## triclinic Gd₂Ge₂O₇ (gadolinium digermanate) in P1
DFT-r2SCAN results
remark: the magnetic order is undecided
net moment: 0.0 μB per atom

## Na3AcBi2Se4S2 in C2/m, light: 520, lifetime: 1, gap: HSE06, bands: semilocal
a photovoltaic cell's simulation (drift-diffusion, with HSE06's gap and AMSET on r²SCAN's bands) results
cell efficiency under the laser at 520 nm: 40.4 %
open-circuit voltage under the laser at 520 nm: 1.49 V
short-circuit current per watt under the laser at 520 nm: 364 mA/W
fill factor under the laser at 520 nm: 74 %

## orthorhombic GaN₄SbZn₂ in Pna2₁
r²SCAN+rVV10 results
net moment: 0.0 μB per atom

## rhombohedral LiMnP in R3̄m
r²SCANh results
largest atomic moment: 4.11 μB
magnetisation: 0.00 T
lead of parallel spins over the best other order: -297 meV per magnetic atom

## orthorhombic CrMoN₄Y in Cmcm
DFT-r2SCAN results
net moment: 0.0 μB per atom

## triclinic Ag₅O₄P in P1̄
r²SCAN+rVV10 results
density: 7.46 g/cm³
energy above competing phases: 21 meV/atom
cohesive energy: 4.06 eV/atom
states at Fermi level: 0.06 per eV per atom

## CuCoO(AsO4) in P-1
r²SCAN+U+rVV10 results
largest atomic moment: 2.92 μB
magnetisation: 0.00 T
lead of parallel spins over the best other order: -35 meV per magnetic atom

## hexagonal Ba₅Bi₃ in P6₃/mcm
DFT-HSE06 results
theoretical band gap: 0.1 eV

## monoclinic Mg₄Mn₅Ni₃O₁₆ in P2/m
r²SCAN+U results
theoretical least direct gap: 1.71 eV

## CoC in P-3m1
r²SCAN+rVV10 results
energy of formation: 0.2 eV per atom

## orthorhombic FeSiY in Pnma
DFT-PBEsol results
bulk modulus: 106 GPa

## orthorhombic MoN₅W₂ in C222₁
DFT-r2SCAN results
density: 9.52 g/cm³
cohesive energy: 5.93 eV/atom
states at Fermi level: 0.10 per eV per atom

## monoclinic AlGa₂Ho₄Si₂ in C2/m
DFT-r2SCAN results
remark: 4f levels left out
theoretical band gap: 0.0 eV

## FeCrN2 in I-42d
DFT-r2SCAN results
density: 5.21 g/cm³
energy above competing phases: 71 meV/atom
cohesive energy: 4.87 eV/atom
states at Fermi level: 0.28 per eV per atom

## SrNb in Cmcm
DFT-r2SCAN results
volume: 32 Å³ per atom

## trigonal Cr₃Pd₇Ta₂ in P3̄m1
DFT-r2SCAN results
energy of formation: -0.2 eV per atom

## tetragonal C₄HfZr₄ in P4₁
DFT-r2SCAN results
net moment: 0.0 μB per atom

## rhombohedral BiCuO₃ in R3c
r²SCAN+U results
density: 9.05 g/cm³
energy above competing phases: 116 meV/atom

## cubic K₂Si₈Sr₃ in P4̄3m, (110) surface
DFT-r2SCAN results
remark: may be polar
surface energy: 0.5 J/m²

## tetragonal CoTi₂Zr in P4/mmm
DFT-r2SCAN results
energy of formation: -0.1 eV per atom

## SrAu2S2 in I41/amd, (103) surface
DFT-r2SCAN results
ionization potential: 5.2 eV

## Nb4V3Mn11 in P-3m1, (01-13) surface
DFT-PBEsol results
surface energy: 3.2 J/m²

## orthorhombic LaYO₃ (lanthanum yttriate) in Ibca
DFT-HSE06 results
theoretical least direct gap: 4.99 eV
theoretical band gap with spin-orbit coupling: 4.80 eV

## trigonal MnP₅Sc₃Ti in P3m1
r²SCAN+rVV10 results
volume: 17 Å³ per atom

## SrHfS4 in P42/mmc, (001) surface
r²SCAN+rVV10 results
remark: perhaps lowered by a distortion
surface energy: 0.3 J/m²

## cubic CuLiS in F4̄3m
DFT-HSE06 results
theoretical band gap: 2.4 eV
experiment: CuLiS (phase not stated): optical gap 2.5 eV (forbidden direct transition assumed, sputtered film, optical transmission and reflection)

## hexagonal F₅GeLaMnSr₂ in P6₃mc
r²SCAN+U results
energy of formation: -3.2 eV per atom

## trigonal Mg₃P₂ (trimagnesium diphosphide) in P3̄m1
r²SCAN+rVV10 results
density: 2.32 g/cm³
cohesive energy: 3.29 eV/atom
experiment: Mg3P2 (Ia-3): density 2.055 g/cm³

## triclinic HfIn₂O₅ in P1̄
DFT-r2SCAN results
energy of formation: -2.5 eV per atom

## triclinic FLaO₆P₂ in P1̄
r²SCAN+rVV10 results
energy of formation: -3.0 eV per atom

## orthorhombic WGe₂ (tungsten digermanide) in Pnma
DFT-r2SCAN results
energy of formation: 0.1 eV per atom

## monoclinic O₄Ru₂Sr in P2₁/m
DFT-r2SCAN results
energy of formation: -1.6 eV per atom